* monoclinic HfO2 (P2_1/c), C_O-Li_i, charge 0, spin 1/2, on the O site with 4 Hf at a mean 2.20 Å, about C1 symmetry, nucleus: O with 4 Hf at 2.15 to 2.22 Å, 2.71 Å from the atom with the most spin: r2SCAN on HSE06 geometries ¹⁷O NQCC -0.67 MHz, N↑ − N↓ in the atom's Voronoi cell 0.023 electrons